Calculated properties

r²SCAN+rVV10 predicts that L12 CrPd3 [Pm-3m] (+4.5% shear strain between [110] and [001]) (remark: not the ground state) has a density of states within about 0.2 eV of the Fermi energy of 1.316 states/eV per atom, a ⟨v_F⟩ of 2.758 10⁵ m/s, a spin polarization near the Fermi level of 49.52 %, a largest local spin magnetic moment μ_spin of 3.389 Bohr magnetons, an E_strain of 8.320 meV per atom and a shear component of the stress tensor of 4.136 GPa.